When tetragonal Ta$_8$SeS$_3$ [I4mm] (pressure: 12 GPa) is calculated with LDA (VWN), the D(E) averaged from about 0.4 eV below to about 0.4 eV above E$_F$ is 0.492 states/eV per atom.
When tetragonal Fe$_4$STe$_3$ [P4mm] (under biaxial strain of +1.5% in the (001) plane) is calculated with rev-vdW-DF2, the strain along the (001) plane normal is -1.077 %.